Calculations on a surface Hf atom (bonded to 5 O and N, and to F of the adsorbate; 1.3 Å below the adsorbate-free surface's top heavy atom) beside reacted F2 (split into F (on N) and F (on Hf)) on aminated monoclinic HfO2(001), with 3.8 bridging NH2 and 3.8 bridging OH per nm² (coverage 0.95 per nm²) with r2SCAN+rVV10 (remark: the surface is metastable, as it has a lower form; other products may be lower) yield a smallest bonded Hf–O distance of 2.00 angstrom, a longest Hf–O bond length of 2.21 angstrom, an interatomic distance between bonded Hf and N atoms of 2.41 angstrom and a hafnium–fluorine bond distance to the adsorbate of 2.14 angstrom.
Calculations on the band of the C-C stretch of CH3 bonded to C (mixed with the C-C stretch of CH2 bonded to C and Si; one mode per cell) at the reacting site before the step O-H* + O-Si(nPr)Cl2* → (O)2Si(nPr)Cl* + HCl (earlier: Si(nPr)Cl3 binds at O-H and loses Cl as HCl) on a-SiO2 with 4.1 surface OH sites per nm² (computational cell 1.5 nm² in area) with DFT-PBEsol (remark: one small patch, and a learned potential made the glass) yield an average length of the stretching bonds of 1.521 angstrom.